Simulation summary

Calculations on a substitutional Ag impurity at the Zn site in Ga5Zn3 (space group R-3m, #166) (1 in 12) with PBEsol (remark: doubtful) yield an electronic density of states near the Fermi level (within about 0.4 eV) of 0.361 states/eV per atom.
With WC, we obtain for Mg substituting for In (next to 2 Ga and 10 In) in In6Ga (space group C2/m) (1 in 24) an electronic density of states near the Fermi level (within about 0.4 eV) of 0.396 states/eV per atom.
With r2SCAN, we obtain for CHf2Ni(001) (space group Cmcm, #63) (5.1 Å film) a vacuum work function of 3.81 eV.
Calculations on the neutral C self-interstitial in C2GeHf4S (space group P-6m2, #187) (32-atom cell, from the pure elements) with HSE06 (remark: doubtful: it includes the strain energy of another functional's geometry) yield an energy of formation of 1.02 eV.
With r2SCAN, we obtain for a slab cut parallel to the (010) plane of AgFO (about 10 Å thick (on the ordered crystal's own axes), with Au for the outermost Ag) an electron affinity of 5.95 eV.
With PET-OMat-S (machine-learned potential), we obtain for Al8Co3Cu2(110) (space group Cmmm, #65) (13.1 Å film) an E_surf of 1.31 J/m2.
With r2SCAN, we obtain for Al5PRu6 (space group Immm, #71) an electronic density of states near the Fermi level (within about 0.4 eV) of 0.549 states/eV per atom.
With RS-DDH+SOC, we obtain for the neutral Te vacancy (site 1 of 3) in Pb8Se3Te5 (space group Pmm2, #25) (32-atom cell) (remark: doubtful) a calculated energy separation between the highest filled and lowest empty states of 0.000 eV.
With HSE03, we obtain for a substitutional Pd impurity at the Zr site in Ni2Si2Zr (space group I4/mmm, #139) (1 in 5) an electronic density of states near the Fermi level (within about 0.4 eV) of 0.413 states/eV per atom.
Calculations on As2Rh5Y2 (space group P4/mmm, #123) with N12 yield an electronic density of states near the Fermi level (within about 0.4 eV) of 0.575 states/eV per atom.
Calculations on a neutral Ba vacancy in BaRu2BP (space group I4mm) (25-atom cell, from the pure elements) with r2SCAN+SOC (remark: doubtful: it includes the strain energy of another functional's geometry) yield an energy of formation of 3.37 eV.
With r2SCAN, we obtain for Ba2SeSr2Te3 (space group Cmmm, #65) a compression modulus of 34 GPa.